formula & system & functional & remark & isotropic ¹⁷O hyperfine coupling [MHz] & principal ¹⁷O hyperfine value (smallest in size) [MHz] & principal ¹⁷O hyperfine value (middle in size) [MHz] & principal ¹⁷O hyperfine value (largest in size) [MHz] \\
\hline
amorphous InGaZnO$_{4}$ with a low mass density of 5.53 g cm⁻³ & O atom (neighbours Zn at 2.02 Å (which has 4 O), In at 2.15 Å (6 O), In at 2.24 Å (6 O), In at 2.31 Å (5 O); 3.21 Å from the defect) at an O vacancy (charge +1; the missing O was bonded to 2 In and 1 Zn; nearest metals In at 2.1 Å, In at 2.1 Å, Zn at 2.7 Å, Zn at 3.6 Å and Zn at 3.7 Å) & HSE06 on r2SCAN geometries & not checked against measurements; a learned potential made the glass; it may ionize in a larger cell; this form is never the stable one in HSE06 & -44.9 & -38.1 & -38.4 & -58.3 \\